Computed values

crystal  method  remark  v_Rh migration energy, [001] direction [eV]  v_Rh migration energy, [1-30] direction [eV]  rhodium self-interstitial migration barrier, [001] direction [eV]  rhodium self-interstitial migration barrier, [1-30] direction [eV]
self-diffusion of rhodium along the Σ5 (310)[001] symmetric tilt boundary in fcc rhodium  PBEsol  the same calculation in r2SCAN missed its lab check  0.89  0.90  0.27  0.26